Simulation summary

* monoclinic ZrO2 (P21/c), Ga on Zr's site next to a vacancy of O, charge 0, spin 1/2, on the O site with 3 Zr at a mean 2.09 Å, about C1 symmetry, nucleus: Zr with 7 O at 2.06 to 2.29 Å, 3.4 Å from the atom with the most spin: PBEsol on HSE06 geometries (remark: hardly checked against measurements for such a metal; this charge is never the stable one; the orbital term is left out, and may be large; the isotropic part lacks core polarization) ⁹¹Zr anisotropic hyperfine coupling constant b (A∥ = a + 2b) 0.37 MHz
* hafnium zirconate (Pc, No. 7), tungsten–gallium complex (WHf–GaHf), polar orthorhombic phase, Hf and Zr in alternate (001) planes, charge 0, spin 1/2, about C1 symmetry, nucleus: Zr with 7 O at 2.02 to 2.32 Å, 3.46 Å from the atom with the most spin: PBEsol on HSE06 geometries (remark: hardly checked against measurements for such a metal; the isotropic part lacks core polarization) ⁹¹Zr anisotropic hyperfine coupling constant b (A∥ = a + 2b) 0.46 MHz